Calculations on Ta4CN (No. 157) (ε_biax = +1% in the (0001) plane, all other strains zero) with SevenNet-0 (machine-learned potential) yield an E_strain of 5.026 meV atom⁻¹ and a mean biaxial stress (tension positive) of 5.682 GPa.

Calculations on Co3Fe (C2/m) (+2.4% biaxial strain in the (001) plane) with GGA-PBEsol (remark: doubtful) yield an E_strain of 10.32 meV atom⁻¹.

Calculations on GeSi2O6 (C222) (-2.25% uniaxial strain along [001], other dimensions held) with GGA-PBEsol yield an E_strain of 4.048 meV atom⁻¹ and a uniaxial tensile stress (negative in compression) of -3.790 GPa.

Calculations on rutile HfO2 (P42/mnm) (-3% biaxial strain in the (001) plane) with GGA-PBE yield an E_strain of 27.22 meV atom⁻¹ and a mean biaxial stress (tension positive) of -11.45 GPa.

Calculations on a sheet of BiSbGa2Te6 (+6% biaxial strain in its plane) with GGA-PBE yield an E_strain of 36.95 meV atom⁻¹ and an average in-plane stress (tensile positive) of 2.846 N/m.

Calculations on Au3Bi3In2Sn (No. 156) (biaxially strained by +3% in the (0001) plane) with GGA-PBE (remark: doubtful) yield an E_strain of 8.360 meV atom⁻¹.

Calculations on MnFeNi6 (No. 65) (biaxially strained by -1.5% in the (001) plane) with MACE-MPA-0 (machine-learned potential) yield an E_strain of 4.864 meV atom⁻¹ and a mean biaxial stress (tension positive) of -4.775 GPa.

Calculations on ordered Cd0.5Zn0.5S (No. 115) (ε_biax = +1% in the (110) plane, all other strains zero) with PBE+D3 yield an E_strain of 1.756 meV atom⁻¹ and a mean biaxial stress (tension positive) of 1.433 GPa.